Compound  Space group  System  Theory  Remark  Result
tetragonal WO3  P4/ncc  Mg substituting for W, 1 in 8  DD-RSH-CAM  doubtful  total spin magnetic moment of the cell 4 μ_B
CrN2  P-6m2  neutral N interstitial, 36-atom cell  r2SCAN meta-GGA  -  total spin magnetic moment of the cell 1 μ_B; largest local spin magnetic moment μ_spin 0.429 μ_B
β-GaSe  P63/mmc  Ag substituting for Se, 1 in 16  rev-vdW-DF2  doubtful: the moment doesn't fit the electron count, so bands are partly filled on this k-mesh  total spin magnetic moment of the cell 0.777 μ_B; largest local spin magnetic moment μ_spin 0.074 μ_B
Ba4NiO6  R-3c, #167  neutral interstitial lithium (Li_i), cell size N_atoms = 44  DFT (PBEsol)  -  total spin magnetic moment of the cell 1 μ_B; largest local spin magnetic moment μ_spin 0.627 μ_B
CsB3H3  Fm-3m, #225  neutral cesium interstitial (Cs_i), cell size N_atoms = 28  B1WC  doubtful  total spin magnetic moment of the cell 0.500 μ_B; largest local spin magnetic moment μ_spin 0.025 μ_B
RbNaIrF6  P312, #149  neutral interstitial hydrogen (H_i), cell size N_atoms = 27  DFT-LDA  -  total spin magnetic moment of the cell 2 μ_B; largest local spin magnetic moment μ_spin 0.584 μ_B
zinc-blende InAs  F-43m  Pt substituting for In, 1 in 16  DFT (PBEsol)  doubtful: the moment doesn't fit the electron count, so bands are partly filled on this k-mesh  total spin magnetic moment of the cell 1.592 μ_B; largest local spin magnetic moment μ_spin 0.347 μ_B
AgNiSO4F  P-1  neutral F vacancy, 32-atom cell  r2SCAN meta-GGA  doubtful: two programs disagree under PBEsol  total spin magnetic moment of the cell 1 μ_B
NaLiSiH6  P312, #149  neutral sodium on the silicon site (Na_Si), cell size N_atoms = 72  DFT (PBEsol)  doubtful  total spin magnetic moment of the cell 0.333 μ_B; largest local spin magnetic moment μ_spin 0.024 μ_B
RbGaBiH  P3m1, #156  neutral vacant bismuth site (Va_Bi), cell size N_atoms = 36  r2SCAN meta-GGA  doubtful  total spin magnetic moment of the cell 0.500 μ_B; largest local spin magnetic moment μ_spin 0.010 μ_B
wurtzite-stannite Cu2MnGeSe4  -  neutral interstitial fluorine (F_i), cell size N_atoms = 32  vdW-DF-C09  -  total spin magnetic moment of the cell 19 μ_B; largest local spin magnetic moment μ_spin 4.466 μ_B
beta-MgMoO4  -  palladium-on-magnesium substitution (Pd_Mg) (site 1 of 2), 1 of 4 replaced  r2SCAN meta-GGA  -  total spin magnetic moment of the cell 2 μ_B; largest local spin magnetic moment μ_spin 1.344 μ_B
NiTa2O6  P42/mnm  Ag substituting for Ta, 25% Ag  r2SCAN meta-GGA  -  total spin magnetic moment of the cell 2 μ_B; largest local spin magnetic moment μ_spin 0.958 μ_B
1T-VSe2  P-3m1  Pb substituting for V, 25% Pb  HSE06+D3(BJ)  -  total spin magnetic moment of the cell 3.446 μ_B; largest local spin magnetic moment μ_spin 1.811 μ_B
LiNbO3-type ZnTiO3  R3c  As substituting for O, 1 in 24  PBEsol+U  -  total spin magnetic moment of the cell 1 μ_B; largest local spin magnetic moment μ_spin 0.321 μ_B
Li5ReN4  Pmmn, #59  molybdenum-on-rhenium substitution (Mo_Re), 1 of 4 replaced  r2SCAN meta-GGA  -  total spin magnetic moment of the cell 1 μ_B; largest local spin magnetic moment μ_spin 0.314 μ_B; median optical transition energy 5.471 eV